With rev-vdW-DF2, we obtain for the (110) facet of CoSi2, Co/Si-terminated, with adsorbed CN (lateral cell area: 1.21 nm²) (remark: not checked against measurements) a mean formation energy per adsorbate at 0.8 per nm², referenced to CH4(g), NH3(g) and H2(g) of 2.38 eV, a mean formation energy per adsorbate at 3.3 per nm², referenced to CH4(g), NH3(g) and H2(g) of 2.46 eV, a mean formation energy per adsorbate at 4.9 per nm², referenced to CH4(g), NH3(g) and H2(g) of 2.44 eV, a mean formation energy per adsorbate at 6.6 per nm², referenced to CH4(g), NH3(g) and H2(g) of 2.53 eV, a mean formation energy per adsorbate at 8.2 per nm², referenced to CH4(g), NH3(g) and H2(g) of 2.64 eV and a mean formation energy per adsorbate at 9.9 per nm², referenced to CH4(g), NH3(g) and H2(g) of 2.79 eV.
Calculations on an adlayer of N(CH3)2 on Al/Rh-terminated RhAl(110) (1.01 nm² cell) with RPBE//rev-vdW-DF2 (remark: not checked against measurements) yield a mean formation energy per adsorbate at 1.0 per nm², referenced to CH4(g), NH3(g) and H2(g) of 2.56 eV, a mean formation energy per adsorbate at 2.0 per nm², referenced to CH4(g), NH3(g) and H2(g) of 2.54 eV, a mean formation energy per adsorbate at 3.0 per nm², referenced to CH4(g), NH3(g) and H2(g) of 2.62 eV, a mean formation energy per adsorbate at 4.0 per nm², referenced to CH4(g), NH3(g) and H2(g) of 2.64 eV, a mean formation energy per adsorbate at 4.9 per nm², referenced to CH4(g), NH3(g) and H2(g) of 3.02 eV and a mean formation energy per adsorbate at 5.9 per nm², referenced to CH4(g), NH3(g) and H2(g) of 3.49 eV.
Calculations on CH on Ru(10-11) (lateral cell area: 0.93 nm²) with r2SCAN+rVV10//rev-vdW-DF2 yield an average formation energy per adsorbate at a coverage of 1.1 nm⁻², relative to gas-phase CH4 and H2 of -0.06 eV, an average formation energy per adsorbate at a coverage of 4.3 nm⁻², relative to gas-phase CH4 and H2 of 0.07 eV, an average formation energy per adsorbate at a coverage of 7.6 nm⁻², relative to gas-phase CH4 and H2 of 0.34 eV, an average formation energy per adsorbate at a coverage of 9.7 nm⁻², relative to gas-phase CH4 and H2 of 0.46 eV, an average formation energy per adsorbate at a coverage of 11.9 nm⁻², relative to gas-phase CH4 and H2 of 0.60 eV and an average formation energy per adsorbate at a coverage of 15.1 nm⁻², relative to gas-phase CH4 and H2 of 0.86 eV.
With RPBE//rev-vdW-DF2, we obtain for an adlayer of atomic N on Si-terminated ZrSi2(021) (axes c < a < b) (0.92 nm² cell) (remark: not checked against measurements; the surface itself rearranges) an adlayer formation energy per adsorbate at 17.5/nm², with gas-phase N2 as the reference state of -0.58 eV and an adlayer formation energy per adsorbate at 18.6/nm², with gas-phase N2 as the reference state of -0.57 eV.